DFT results

With PW6B95-D3(BJ)//ωB97X-D3(BJ), we obtain for an intermediate in the gas-phase formation of Rh(SiH2Cl)Cl2(PF3) from RhCl(PF3) and SiH2Cl2 via oxidative addition (triplet, with both the old and the new bonds, off the path) (remark: not checked against measurements) a H(298 K) − ΣH(free reactants, 298 K) of -56.1 kJ/mol.
Calculations on the reactant complex of the gas-phase abstraction Ru(C2H5)Cp(CO)2 + Cl → Ru(C2H4)Cp(CO)2 + HCl (doublet spin state) with PW6B95-D3(BJ)//ωB97X-D3(BJ) (remark: not checked against measurements) yield a H(298 K) − ΣH(free reactants, 298 K) of -92.8 kJ/mol.
With PBE0-D3(BJ)//ωB97X-D3(BJ), we obtain for the complex of ReF5 with SiH3F produced in the gas-phase abstraction reaction between ReF6 and SiH3 (spin triplet) (remark: not checked against measurements; strong spin-orbit coupling is left out) a H(298 K) − ΣH(free reactants, 298 K) of -290.6 kJ/mol.
With r2SCAN-D4//ωB97X-D3(BJ), we obtain for the intermediate complex on the reactant side of the transition state for the gas-phase insertion In(CH3)3 + SiH2 → In(SiH2CH3)(CH3)2 (multiplicity: singlet) (remark: not checked against measurements) a H(298 K) − ΣH(free reactants, 298 K) of -45.5 kJ/mol.
Calculations on the reactant complex of the gas-phase ligand exchange GaF3 + SiH2Cl2 → GaClF2 + SiH2ClF (singlet) with PW6B95-D3(BJ)//ωB97X-D3(BJ) (remark: not checked against measurements) yield a H(298 K) − ΣH(free reactants, 298 K) of -54.4 kJ/mol.
With PBE0-D3(BJ)//ωB97X-D3(BJ), we obtain for an intermediate of the gas-phase ligand exchange Ti(N(CH3)2)4 + AlH3 → TiH(N(CH3)2)3 + AlH2(N(CH3)2) (singlet state, after bond formation but before bond cleavage) (remark: not checked against measurements) a H(298 K) − ΣH(free reactants, 298 K) of -142.2 kJ/mol.
With PBE0-D3(BJ)//ωB97X-D3(BJ), we obtain for an intermediate of the gas-phase ligand exchange Sc(MeCp)3 + AlH3 → ScH(MeCp)2 + AlH2(MeCp) (singlet state, after bond formation but before bond cleavage) (remark: not checked against measurements) a H(298 K) − ΣH(free reactants, 298 K) of -143.5 kJ/mol.
Calculations on an intermediate of the gas-phase ligand exchange Ir(EtCp)(chd) + AlH3 → IrH(chd) + AlH2(EtCp) (singlet, with both the old and the new bonds; chd: 1,3-cyclohexadiene) with PW6B95-D3(BJ)//ωB97X-D3(BJ) (remark: not checked against measurements) yield a H(298 K) − ΣH(free reactants, 298 K) of -83.7 kJ/mol.
With ωB97M-V//ωB97X-D3(BJ), we obtain for an intermediate minimum on the potential energy surface for the gas-phase ligand exchange Rh(CH2CHCH2)3 + Al(CH3)2Cl → Rh(CH2CHCH2)2Cl + Al(CH2CHCH2)(CH3)2 (singlet state, after bond formation but before bond cleavage) (remark: not checked against measurements) a H(298 K) − ΣH(free reactants, 298 K) of -42.6 kJ/mol.
Calculations on an intermediate of the gas-phase ligand exchange Rh(CH2CHCHCH2)Cp + AlCl3 → Rh(CH2CHCHCH2)Cl + AlCpCl2 (singlet, with both the old and the new bonds) with r2SCAN-D4//ωB97X-D3(BJ) (remark: not checked against measurements) yield a H(298 K) − ΣH(free reactants, 298 K) of -32.2 kJ/mol.
Calculations on the pre-reaction complex for MoO2Br2 + SiF(OH)(OSiH3)2 → MoO(OSiF(OSiH3)2)(OH)Br2 in the gas phase (singlet; second reactant: a molecular model of a silanol beside a fluoride; surface modeled: silica) with PW6B95-D3(BJ)//ωB97X-D3(BJ) (remark: not checked against measurements) yield a H(298 K) − ΣH(free reactants, 298 K) of -40.8 kJ/mol.
Calculations on the product complex of the gas-phase protolysis IrCp(CO)2 + CH3OH → Ir(CH3O)(CO)2 + CpH (multiplicity: singlet) with PBE0-D3(BJ)//ωB97X-D3(BJ) (remark: not checked against measurements) yield a H(298 K) − ΣH(free reactants, 298 K) of 58.6 kJ/mol.
Calculations on the pre-reactive complex for the oxidative addition reaction MoBr4 + SiH4 → MoH(SiH3)Br4 in the gas phase (spin triplet) with PBE0-D3(BJ)//ωB97X-D3(BJ) (remark: not checked against measurements) yield a H(298 K) − ΣH(free reactants, 298 K) of -9.7 kJ/mol.
Calculations on the reactant adduct of the vapor-phase abstraction step AlF3 + SiCl3 → AlF2 + SiCl3F (doublet spin state) with PBE0-D3(BJ)//ωB97X-D3(BJ) (remark: not checked against measurements) yield a H(298 K) − ΣH(free reactants, 298 K) of -52.1 kJ/mol.
Calculations on an intermediate of the gas-phase reaction Al(CH3CH(CH3)O)(CH3)2 + Si(NH2)4 → Al(CH3)2(NH2) + Si(NH2)3(OCH(CH3)2) (singlet, with both the old and the new bonds; second reactant: a molecular model of an amino group; surface modeled: silicon nitride) with ωB97M-V//ωB97X-D3(BJ) (remark: not checked against measurements) yield a H(298 K) − ΣH(free reactants, 298 K) of -86.0 kJ/mol.
Calculations on the MoOCl4···N2H4 reactant complex on the gas-phase addition pathway to Mo(NH2NH)(OH)Cl4 (multiplicity: singlet) with r2SCAN-D4//ωB97X-D3(BJ) (remark: not checked against measurements) yield a H(298 K) − ΣH(free reactants, 298 K) of -90.1 kJ/mol.